DFT results

## ordered MoS0.5Se1.5, two-dimensional structure
GGA-PBEsol results
remark: doubtful
valence band maximum below the vacuum level: 5.65 eV

## InGa3Al2P6 [C2], (100) surface, 17.6 Å film
WC results
valence band maximum below the vacuum level: 5.43 eV

## Tl2MnSiSe4 [I-42m], (100) surface, 4.0 Å film
r²SCAN results
remark: not the ground state
valence band maximum below the vacuum level: 5.25 eV

## BaZn2Bi2(10-11) surface [P-3m1, trigonal], film thickness 7.2 Å
optPBE-vdW results
valence band maximum below the vacuum level: 3.82 eV

## ordered Sn0.5Si2Ge1.5C(100) surface [Imm2, orthorhombic], film thickness 3.5 Å
GAM results
valence band maximum below the vacuum level: 4.88 eV

## LiAlP2S6, Te substituting for P in a sheet, 1 in 8
GGA-PBEsol results
valence band maximum below the vacuum level: 5.56 eV

## ordered GaP0.5Sb0.5(010) surface [Cm, monoclinic], film thickness 10.2 Å
r²SCAN results
valence band maximum below the vacuum level: 5.09 eV

## MgSnGe2O6 [R3, rhombohedral], two-dimensional structure, N = 3 layers
r²SCAN+SOC results
remark: doubtful
valence band maximum below the vacuum level: 6.18 eV

## calcium nitride chloride (Ca2NCl) [P6_3/mmc, hexagonal], (11-20) slab, film thickness 5.4 Å
HISS results
valence band maximum below the vacuum level: 3.62 eV

## ordered PbSe0.4Te0.6(100) surface [Immm, orthorhombic], film thickness 6.7 Å
DFT-LDA results
remark: doubtful: the cells may differ in a second way, such as a distortion that only some of them made, so their differences needn't come from the stated change
valence band maximum below the vacuum level: 4.85 eV

## silicon phosphide (SiP) [R-3m, rhombohedral], two-dimensional structure, N = 2 layers
rVV10 results
valence band maximum below the vacuum level: 5.49 eV

## Na3SmBr6 [R-3], (11-20) surface, 3.7 Å film
PBEsol+SOC results
valence band maximum below the vacuum level: 6.01 eV

## PbSnS2(100) surface [Pmmn, orthorhombic], film thickness 4.1 Å
vdW-DF-cx results
valence band maximum below the vacuum level: 4.87 eV

## MgCd2SSe2(100) surface [Cmc2_1, orthorhombic], film thickness 12.6 Å
r²SCAN results
valence band maximum below the vacuum level: 6.49 eV

## ordered W0.5Mo0.5SeTe, neutral antisite tungsten on the molybdenum sublattice (WMo) in a sheet, periodic cell with 36 atoms
HSE results
valence band maximum below the vacuum level: 5.24 eV

## Hg2SiS4(101) surface [I-42m, tetragonal], film thickness 15.1 Å
r²SCAN-L results
valence band maximum below the vacuum level: 6.25 eV

## Ba2MnB2O6 [C2/m], (010) surface, 8.0 Å film
r²SCAN results
remark: not the ground state
valence band maximum below the vacuum level: 4.18 eV

## ScBN2 [C2/m], (001) surface, 4.9 Å film
r²SCAN results
valence band maximum below the vacuum level: 4.61 eV

## antifluorite lithium oxide(311) surface, film thickness 18.0 Å
GGA-PBEsol results
valence band maximum below the vacuum level: 4.23 eV

## ordered Mg0.75Zn0.25O(100) surface [P4/nmm, tetragonal], film thickness 7.5 Å
r²SCAN results
valence band maximum below the vacuum level: 4.42 eV

## FrLi2As(010) surface [Pmmn, orthorhombic], film thickness 7.0 Å
TM results
valence band maximum below the vacuum level: 2.76 eV

## Cs2PtF6 [P-3m1], (11-20) surface, 9.3 Å film
GGA-PBEsol results
valence band maximum below the vacuum level: 6.10 eV

## MgAl2GeO6(110) surface [C2/c, monoclinic], film thickness 12.5 Å
DFT-LDA results
valence band maximum below the vacuum level: 6.73 eV

## YAgS2, (001)-oriented film, film thickness ~12 Å, plane indexed on the ordered lattice, O replacing the outermost S atoms
HISS results
valence band maximum below the vacuum level: 4.01 eV